Computed values

- orthorhombic SiSe₂ [Ibam]: r2SCAN+D3(BJ) effective mass of electrons 0.68 m_e
- Ti₂VPtGe₄ [Pm], pressure: 4 GPa: PBEsol lattice parameter along the a axis 4.770 Å, b lattice parameter 3.698 Å, c lattice constant 6.903 Å, ρ 8.729 g cm⁻³, average nearest-neighbour interatomic distance 2.508 Å, average Ge-site bond length (first coordination sphere) 2.622 Å
- RuNi₃Sn₄ [R3]: PBE E_f -0.07 eV per atom
- Cd5S2SeTe2 [R3m], -2.25% uniaxial strain along [0001]: PBEsol mean atomic volume 28.7 Å³/atom
- Ti₄CdAlC₂ [P6̄m2], +1.6% biaxial (101̄0) strain at constant perpendicular cell length: PBEsol DOS within ~0.2 eV of EF 0.535 states/eV per atom, strain-induced change in total energy 6.803 meV atom⁻¹, half-trace of the in-plane stress tensor (compression negative) 4.798 GPa
- AsInS2Te [Imm2], on the lattice of SbInS2Te: PBE average nearest-neighbour interatomic distance 2.513 Å, average distance from the As site to its 4 nearest neighbors 2.618 Å
- Ta₄AlC₃ MAX phase, +2.4% isotropic strain within the (0001) plane: r2SCAN εzz (z normal to the (0001) plane) -1.732 %
- Se₃MoO₁₂ [P4mm]: PBEsol DOS within ~0.4 eV of EF 0.234 states/eV per atom